MgNiIr (Imma) (pair: Ir Ni) was studied in a learned potential, where its cost of the cheapest exchange of two atoms by a learned potential, in cells that it relaxed and DFT didn't equals 0.08 eV and its height of the lowest other order in the smallest cells, or in any if it lies clearly below the crystal, by a learned potential, in cells that it relaxed and DFT didn't equals -17 meV per atom.
Within a learned potential, CuGePS (R3m) (pair: Cu Ge) is found to have a cost of the cheapest exchange of two atoms by a learned potential, in cells that it relaxed and DFT didn't of 1.24 eV and a height of the lowest other order in the smallest cells, or in any if it lies clearly below the crystal, by a learned potential, in cells that it relaxed and DFT didn't of 111 meV per atom.
LaSc4Pd5 (P4/mmm) (pair: La Sc) was studied in a learned potential, where its cost of the cheapest exchange of two atoms by a learned potential, in cells that it relaxed and DFT didn't equals 0.79 eV and its height of the lowest other order in the smallest cells, or in any if it lies clearly below the crystal, by a learned potential, in cells that it relaxed and DFT didn't equals 11 meV per atom.
Within a learned potential, ordered Hg0.25Zn0.75Te (I-42m) (pair: Hg Zn) is found to have a cost of the cheapest exchange of two atoms by a learned potential, in cells that it relaxed and DFT didn't of 0.02 eV and a height of the lowest other order in the smallest cells, or in any if it lies clearly below the crystal, by a learned potential, in cells that it relaxed and DFT didn't of 2 meV per atom.
NiAs-type SnCu was studied in a learned potential, where its cost of the cheapest exchange of two atoms by a learned potential, in cells that it relaxed and DFT didn't equals 2.03 eV and its height of the lowest other order in the smallest cells, or in any if it lies clearly below the crystal, by a learned potential, in cells that it relaxed and DFT didn't equals 186 meV per atom.
NaZnAl (Imma) (pair: Al Zn) was studied in a learned potential, where its cost of the cheapest exchange of two atoms by a learned potential, in cells that it relaxed and DFT didn't equals 0.00 eV and its height of the lowest other order in the smallest cells, or in any if it lies clearly below the crystal, by a learned potential, in cells that it relaxed and DFT didn't equals 0.0 meV per atom.
Within a learned potential, GaZnAgS3 (Cm) (pair: Ag Zn) is found to have a cost of the cheapest exchange of two atoms by a learned potential, in cells that it relaxed and DFT didn't of 0.51 eV and a height of the lowest other order in the smallest cells, or in any if it lies clearly below the crystal, by a learned potential, in cells that it relaxed and DFT didn't of 5 meV per atom.
In4Sc2O9 (P-3c1) (pair: In Sc) was studied in a learned potential, where its cost of the cheapest exchange of two atoms by a learned potential, in cells that it relaxed and DFT didn't equals -0.11 eV and its height of the lowest other order in the smallest cells, or in any if it lies clearly below the crystal, by a learned potential, in cells that it relaxed and DFT didn't equals -7 meV per atom.
Al2Zn3Ba (Cmcm) (pair: Al Zn) was studied in a learned potential, where its cost of the cheapest exchange of two atoms by a learned potential, in cells that it relaxed and DFT didn't equals 0.09 eV and its height of the lowest other order in the smallest cells, or in any if it lies clearly below the crystal, by a learned potential, in cells that it relaxed and DFT didn't equals 6 meV per atom.
RuYB2 (Pnma) (pair: Ru Y) was studied in a learned potential, where its cost of the cheapest exchange of two atoms by a learned potential, in cells that it relaxed and DFT didn't equals 3.58 eV and its height of the lowest other order in the smallest cells, or in any if it lies clearly below the crystal, by a learned potential, in cells that it relaxed and DFT didn't equals 206 meV per atom.
ordered Ba0.25Sr0.75O (Pm-3m) (pair: Ba Sr) was studied in a learned potential, where its cost of the cheapest exchange of two atoms by a learned potential, in cells that it relaxed and DFT didn't equals -0.45 eV and its height of the lowest other order in the smallest cells, or in any if it lies clearly below the crystal, by a learned potential, in cells that it relaxed and DFT didn't equals -26 meV per atom.
Ag2CdSnTe4 (I-4) (pair: Ag Cd) was studied in a learned potential, where its cost of the cheapest exchange of two atoms by a learned potential, in cells that it relaxed and DFT didn't equals 0.25 eV and its height of the lowest other order in the smallest cells, or in any if it lies clearly below the crystal, by a learned potential, in cells that it relaxed and DFT didn't equals 5 meV per atom.
Within a learned potential, TiSc3N4 (Cmmm) (pair: Sc Ti) is found to have a cost of the cheapest exchange of two atoms by a learned potential, in cells that it relaxed and DFT didn't of -0.05 eV and a height of the lowest other order in the smallest cells, or in any if it lies clearly below the crystal, by a learned potential, in cells that it relaxed and DFT didn't of -3 meV per atom.